Simulation summary

DFT-HSE06 run on intermetallic FrNa₂Bi [Pmmn, #59] finished: calculated band gap = 0.20 eV